DFT results

Formula  System  Method  Minimum Ti-Ti interatomic distance in the cluster [Å]  Shortest distance to a surface Pt atom [Å]  Cluster net charge from Bader analysis [e]  net spin magnetization of the cluster by Hirshfeld partitioning [Bohr magnetons]  Adhesion energy relative to the free cluster frozen in its supported geometry (positive = bound) [eV]
a 3-atom Ti cluster on Pt(111)  lowest flat-lying form  r2SCAN+rVV10  3.40  2.27  3.89  0.6  15.83